DD-RSH-CAM with spin-orbit coupling predicts that spinel MgIn2O4 (space group Fd-3m) has a calculated bandgap of 5.04 eV.
DFT-r2SCAN predicts that AlSbO4 (space group Cmmm) has a formation energy of -2.31 eV per atom.